CuGa<sub>3</sub>P<sub>2</sub>S<sub>2</sub> (No. 26), carriers: holes | HSE06 with spin-orbit coupling where it matters, averaged at 300 K, over all directions | average hole effective mass (HSE06) 0.92 mₑ
Cu<sub>3</sub>Ga<sub>3</sub>Si<sub>5</sub>P<sub>8</sub>S<sub>4</sub> (No. 82), carriers: holes | HSE06 with spin-orbit coupling where it matters, averaged at 300 K, over all directions | average hole effective mass (HSE06) 0.66 mₑ
Ag<sub>4</sub>HgGe<sub>2</sub>S<sub>7</sub> (No. 9) | HSE06 with spin-orbit coupling where it matters, averaged at 300 K, over all directions | average hole effective mass (HSE06) 1.74 mₑ
Be<sub>5</sub>TeS<sub>4</sub> (No. 4), carriers: holes | HSE06 with spin-orbit coupling where it matters, averaged at 300 K, over all directions | average hole effective mass (HSE06) 0.92 mₑ
Si<sub>2</sub>N<sub>2</sub>Te (No. 36) | HSE06 with spin-orbit coupling where it matters, averaged at 300 K, over all directions | average hole effective mass (HSE06) 0.50 mₑ
CdBeTe<sub>2</sub> (No. 29) | HSE06 with spin-orbit coupling where it matters, averaged at 300 K | average hole effective mass (HSE06) 0.54 mₑ
InAl<sub>2</sub>As<sub>3</sub> (No. 36), carriers: holes | HSE06 with spin-orbit coupling where it matters, averaged at 300 K, over all directions | average hole effective mass (HSE06) 0.57 mₑ
BaAl<sub>2</sub>Te<sub>4</sub> (No. 97) | HSE06 with spin-orbit coupling where it matters, averaged at 300 K, over all directions | average hole effective mass (HSE06) 0.65 mₑ
MgZn<sub>2</sub>BeTe<sub>4</sub> (No. 121) | HSE06 with spin-orbit coupling where it matters, averaged at 300 K, over all directions | average hole effective mass (HSE06) 0.53 mₑ
Mg<sub>2</sub>TeS (No. 115) | HSE06 with spin-orbit coupling where it matters, averaged at 300 K, over all directions | average hole effective mass (HSE06) 0.67 mₑ
MgGeN2 (I-42d) | HSE06 with spin-orbit coupling where it matters, averaged at 300 K, over all directions | average hole effective mass (HSE06) 0.97 mₑ
ZnInAl4As5Te (Pc) | HSE06 with spin-orbit coupling where it matters, averaged at 300 K, over all directions | average hole effective mass (HSE06) 0.55 mₑ
hexaindium heptasulfide (In<sub>6</sub>S<sub>7</sub>) (No. 11) | HSE06 with spin-orbit coupling where it matters, averaged at 300 K, over all directions | average hole effective mass (HSE06) 0.50 mₑ
Ag2ZnBe3Al2Te8 (P1), carriers: holes | HSE06 with spin-orbit coupling where it matters, averaged at 300 K, over all directions | average hole effective mass (HSE06) 0.47 mₑ
CaMgTe<sub>2</sub> (No. 164) | HSE06 with spin-orbit coupling where it matters, averaged at 300 K, over all directions | average hole effective mass (HSE06) 0.57 mₑ
chalcopyrite silver aluminum sulfide (No. 122) | HSE06 with spin-orbit coupling where it matters, averaged at 300 K, over all directions | average hole effective mass (HSE06) 1.98 mₑ